DFT results

Formula  Case  Method  Remark  Result
interstitial H near the SiO2/Si(111) interface  0.1 Å inside a-SiO2 from interface 1, Si coordination number 2 (q = +1) and 1 (q = -1)  DFT-r2SCAN  one site in one model; a metastable level in HSE06; the same calculation in HSE06 missed its lab check  +1/0 CTL with respect to the VBM of Si 0.42 eV
P on Si's site with added H near the interface of HfO2/SiO2 on Si(001)  3.1 Å deep in Si, interface 1, top SiO2/Si(001) interface  DFT-HSE06  one site in one model; the passivant doesn't stay bonded at the defect; this method missed its lab check  +2/0 CTL with respect to the VBM of Si 0.15 eV